Within HSE, a Ca_{Hf}-C_{O} pair in m-hafnium dioxide (charge 0, spin 1, on the O site with 3 Hf at a mean 2.08 Å, about C1 symmetry, nucleus: Hf with 6 O at 2.02 to 2.28 Å and 1 C at 2.51 Å, 2.51 Å from the atom with the most spin) (remark: the isotropic part lacks core polarization) is found to have an isotropic hyperfine coupling constant of ¹⁷⁷Hf of 45.5 MHz and a ¹⁷⁷Hf dipolar HFC A_dip (A∥ = A_iso + 2A_dip) of 4.58 MHz.